Crystal & Case & Method & Remark & Lower end of the estimated range of log10 of the oxidised TiN versus SiO$_2$ uptake-rate ratio at 250 °C & Upper estimate of the log10 relative uptake rate, surface-oxidized TiN versus SiO$_2$, at 250 °C \\
\hline
TiN(111) bearing a full monolayer of O on the next N sites, one third of them capped with H, vs. amorphous SiO$_2$ at 4.1 OH/nm² & initial uptake of tricarbonyl(trimethylenemethane)ruthenium after the inhibitor (dimethylamino)trimethylsilane (100 Pa; a layer with a one-molecule gap in each cell wherever it stays), 10 Pa precursor partial pressure & transition-state theory on rev-vdW-DF2//r2SCAN+rVV10 (no better than guessing on published processes) & this method missed its lab check on sticking probabilities; first steps on ideal surfaces, not a film's selectivity; one patch of a glass that a learned potential made; the limits are for a further step that takes 1 s or no time; the reference surface relaxed to a lower form; the slab has a lower form; this approach missed its lab check on selectivity; uptake on SiO2 is rough; uptake on oxidised TiN is rough & 2.5 & 5.0 \\